AlN, Ba replacing Al, -1 charge state, excluding phonon scattering by free carriers, isotropic average | r2SCAN + T-matrix and Boltzmann transport (remark: this method missed its lab check on dopants that give free carriers; the defect's scattering is probably a little low) | kL (300 K, defect conc. 1e17 cm⁻³) 341 W/mK | kL (300 K, defect conc. 1e18 cm⁻³) 318 W/mK | κL at 300 K with 1 × 10¹⁹ defects/cm³ 239 W/mK | 300 K lattice thermal conductivity at a defect density of 1E20 cm-3 100 W/mK | lattice thermal conductivity at 300 K for a defect concentration of 1 × 10²¹ cm⁻³ 25.4 W/mK
reaction SiCH3* + H* → CH4* + Si* on Si-terminated MnP-type RhSi(011) (axes b < a < c) | r2SCAN+rVV10//rev-vdW-DF2 (remark: not checked against measurements) | reaction energy with each species adsorbed separately 0.25 eV
fluorinated (010)-oriented beta-phase Ga₂O₃, fluorine areal density 11.6×10¹⁴ cm⁻², ligand transfer F* + AlCl(CH3)2 → Cl* + AlF(CH3)2, which hands Cl to a top Ga atom (originally bonded to 3 F and 2 O; already with 1 Cl in place of as many F), in-plane supercell area: 1.37 nm2 | r2SCAN+rVV10 (remark: not checked against measurements; other bonds change too; the ligand ends on another atom; the surface is metastable, as it has a lower form) | energy of reaction between the separated reactants and the separated products -0.54 eV | desorption energy of the volatile product 1.46 eV
clean TiN(100), reaction Mo(PhEt)2 → C16H19Mo* + H* (by C-H scission, on the surface's metal atoms; Mo(PhEt)2 = bis(ethylbenzene)molybdenum) at a full inhibitor layer of 3-hexyne (bound by hexyne → C6H9* + ½ H2; 2.8 per nm²), less one molecule per cell,, 1.78 nm² periodic slab, gas held at 10 Pa | transition-state theory on r2SCAN+rVV10 (remark: not checked against measurements; a spectator ligand has slipped on or left its metal; an unconfirmed saddle; with estimated vibrations) | log10(k_−1/s⁻¹) for the reverse step at 250 °C 10.6
gas-phase dissociation PtCp(OH)⁻ (rearranged) → PtCp⁻ + OH | ωB97M-V//ωB97X-D3(BJ) (remark: not checked against measurements) | E_diss at 0 K 4.00 eV
fluorinated wurtzite ZnO(10-10), with 11.9 F per nm², reacted HfCl4 (split into Cl3Hf (on F, O and Zn) and Cl (on Zn)), coverage 0.75 per nm² | r2SCAN on r2SCAN+rVV10 geometries (remark: the surface is metastable, as it has a lower form; other products may be lower) | adsorbate-induced VL shift vs. the surface before adsorption -0.16 eV
bare Co(0001) surface, reaction [C2H5O]* + Hf(NMe2)4 → NMe2* + [C2H5O]Hf(NMe2)3 (Hf(NMe2)4 = tetrakis(dimethylamido)hafnium) at a full inhibitor layer of ethanol (bound by EtOH → C2H5O* + ½ H2; 5.4 per nm²), 1.47 nm² periodic slab, gas held at 10 Pa | transition-state theory on rev-vdW-DF2//r2SCAN+rVV10 (remark: not checked against measurements; an unconfirmed saddle; with estimated vibrations) | log10 of the rate constant from the adsorbed state in s⁻¹ at 250 °C -13.2
gaseous FeBr2(CO)4⁻, doublet, anion of: dibromotetracarbonyliron | ωB97X-D3(BJ) | ZPVE 0.958 eV
gas-phase ion-pair formation e⁻ + MoO2Et → MoO2⁻ + C2H5⁺ + e⁻ | PBE0-D3(BJ)//ωB97X-D3(BJ) (remark: not checked against measurements) | minimum energy thermochemically required for the reaction at 0 K 9.18 eV
gaseous AlMe(SMe), name: (methanethiolato)(methyl)aluminium | ωB97X-D3(BJ) | r(Al-C) (center to ligand) 1.966 Å | Al–S separation 2.184 Å | bond angle ∠(C–Al–S) 115 degrees
bare Cu(111), HfI4 adsorbed on a full inhibitor layer of acetylacetone (enol) (bound by Hacac → C5H7O2* + ½ H2; 2.7 per nm²), less one molecule per cell,, 1.48 nm² cell | r2SCAN+rVV10 (remark: the inhibitors move aside, over an unknown barrier) | d_min(I_molecule–Cu_surface) 2.71 Å | d_min(Hf_molecule–Cu_surface) 2.66 Å | minimum Hf(molecule)–O(inhibitor) distance 1.96 Å | height of the precursor's Hf relative to the undisturbed layer's topmost non-H atom -1.2 Å | Bader charge of the adsorbate 0.18 e
amorphous phase of InGaZnO₄, from 5 simulation cells, each containing 105 atoms | r2SCAN+rVV10 (remark: a learned potential made the glass) | density 6.11 g/cm³
Ta(NH₂)I₄(ads) → Ta(NH₂)I₃(ads) + I(ads) on ε-TaN(101̄1) (N termination) | harmonic transition-state theory on optB88-vdW//rev-vdW-DF2 (remark: the same calculation in rev-vdW-DF2 missed its lab check on barriers; the barrier may be far too high, as the path may not begin at the reactant's lowest pose) | lg(k_fwd/s⁻¹) at 200 °C 5.3 | lg(k_fwd/s⁻¹) at 300 °C 6.5 | lg(k_fwd/s⁻¹) at 400 °C 7.3 | log10 of the backward rate constant in site⁻¹ s⁻¹ at 300 °C and unit coverages -4.8
gaseous AsH2(vinyl) | PBE0-D3(BJ) | d(As-H), centre to ligand 1.522 Å | d(As-C), centre to ligand 1.943 Å | central As atomic charge from intrinsic atomic orbitals 0.21 e | Bader charge of the central As atom 0.86 e
monoclinic ZrO2 [P21/c], B on O's site, on the 4e site with 3 Zr + 1 O neighbours at a mean 2.21 Å, with the pure elements as reservoirs | HSE (remark: not checked against measurements) | formation energy at the VBM for charge state +3 -3.28 eV | formation energy at the VBM for charge state +1 4.12 eV | formation energy at the VBM for charge state -1 13.12 eV | formation energy at the VBM for charge state -3 22.56 eV
orthorhombic HfO₂ (Pbcn, nonpolar) doped with 12.5 cation% Y and 6.25 anion% F, fully relaxed, single Hf₂₈Y₄O₆₀F₄ SQS | r²SCAN (remark: not checked against measurements) | total energy relative to the ferroelectric orthorhombic phase (Pca21) 31.3 meV per formula unit